With DFT-r2SCAN, we obtain for Zr5Sb4 (P63/mcm) (remark: the crystal is unstable) a negative of the reaction energy for F2 uptake of 9.88 eV per molecule.
Calculations on Hf9Mo4Ni (No. 194) with DFT-r2SCAN yield a negative of the reaction energy for F2 uptake of 10.13 eV per molecule and a first-step F2 uptake by mass of 22.3 %.